r2SCAN gives orthorhombic GaAl2P3 (Imm2) (+1% biaxial strain in the (001) plane) an energy relative to the unstrained cell of 1.774 meV/atom and a mean in-plane stress, positive in tension of 1.403 GPa.